We ran DFT (r2SCAN) on Mg6Te5Se (C2/m) (-1.2% uniaxial strain along [010]) (remark: doubtful) and found that its electron effective mass m* is 0.24 m_0.
We ran DFT (r2SCAN) on GaIn3AlN5 (R3m) and found that its hole eff. mass (directional harmonic avg.) is 0.227 m_0, its Hill shear modulus is 68.26 GPa, its Young's modulus (Voigt–Reuss–Hill average) is 179.0 GPa, its C11 is 263.2 GPa and its C12 is 104.5 GPa.
We ran vdW-DF-cx on CoNiCl6 (P-31m) and found that its net spin moment is 0.12 μ_B/atom.
We ran PET-OMat-S (machine-learned potential) on Al4B3Sb7 (Imm2) (remark: without LO-TO splitting) and found that its highest Γ-point phonon frequency is 515 cm⁻¹.
We ran PET-OMat-S (machine-learned potential) on PdCoNi2Ge2 (P-6m2) (remark: without LO-TO splitting) and found that its highest Γ-point phonon frequency is 278 cm⁻¹.
We ran rMGGAC on FeCo3N (Pm-3m) (-1.2% uniaxial strain along [110]) and found that its electronic DOS in a window of about ±0.2 eV centered on the Fermi energy is 0.560 states/eV per atom, its degree of spin polarisation around EF is -80.88 % and its largest on-site spin moment is 3.282 Bohr magnetons.
As measured, Kr (solid, Fm-3m) at ambient pressure has a band gap of 11.7 eV. We ran r²SCAN+D3(BJ) on krypton (Fm-3m) (at 8 GPa) and found that its theoretical band gap is 8.76 eV.
When V2Ir5Mn (Amm2) is calculated with DFT (r2SCAN) (remark: doubtful), the cell volume per atom is 13.8 Å3/atom.
When Ta3Mo4 (I4mm) is calculated with PET-OMat-S (machine-learned potential), the lowest ω_opt(Γ) (< 0 if imaginary) is 59.60 cm⁻¹.
When Nb3Co (P4/mmm) is calculated with DFT (r2SCAN), the net spin moment is 0.30 μ_B/atom.
We ran hybrid DFT (HSE06) on NbMn2Ga (Fm-3m) (spins alternating (110) planes) and found that its cell volume per atom is 15.5 Å3/atom.
We ran DD-r²SCANH on SrPdBr6 (R-3) (+2% uniaxial strain along [1-100], other dimensions held) and found that its theoretical direct band gap is 2.159 eV.
When akimotoite (magnesium metasilicate) (R-3) (-1.5% uniaxial strain along [1-100]) is calculated with AK13, the electron effective mass m* is 0.47 m_0.
We ran DFT (r2SCAN) on NaC2N3 (Pnma) and found that its theoretical band gap is 5.17 eV.
When Hf4CrC2Te (P-6m2) is calculated with DFT (PBEsol), the net spin moment is 0.31 μ_B/atom.
When Ir4ZnGa3 (P4/mmm) is calculated with DFT (LDA), the cell volume per atom is 13.4 Å3/atom.
When Sr2Pd3O5 (Cmmm) (at 15 GPa) is calculated with DFT (r2SCAN), the cell length a is 4.004 angstrom, the b lattice parameter is 20.05 angstrom, the unit-cell parameter c is 3.142 angstrom, the density is 7.565 g/cm³, the mean nearest-neighbor separation is 2.101 angstrom and the average of the 8 shortest interatomic distances from the Sr site is 2.551 angstrom.
When PoSe2 (R-3m) is calculated with TASK, the electron effective mass m* is 0.14 m_0.
We ran DFT (r2SCAN) on ScAg2O4 (I41/a) (-2% biaxial strain in the (001) plane) (remark: doubtful: the average over energy may be far from the value at the Fermi level itself, and can even change the other way) and found that its electronic DOS in a window of about ±0.4 eV centered on the Fermi energy is 0.501 states/eV per atom.
We ran TASK on C2H6Zn (P21/c) (at 2 GPa) and found that its electron effective mass m* is 0.94 m_0.
Experimentally, unstrained Li2O (Fm-3m) has a band gap of 8.0 eV (single crystal). When anticotunnite lithia (-3% biaxial strain in the (100) plane) is calculated with DFT (r2SCAN), the theoretical band gap is 7.35 eV.
When CaIn2Bi2 (P63/mmc) is calculated with DFT (r2SCAN), the bulk modulus B is 36 GPa.
When CdMgS2 (I-42d) is calculated with DFT (PBEsol), the cell volume per atom is 23.6 Å3/atom.
When Ba4HgPb2 (R-3m) is calculated with DFT (PBEsol), the Hill shear modulus is 13.54 GPa, the Young's modulus (Voigt–Reuss–Hill average) is 34.04 GPa, the C11 is 42.67 GPa, the C12 is 15.44 GPa, the C13 is 13.44 GPa and the C33 is 40.35 GPa.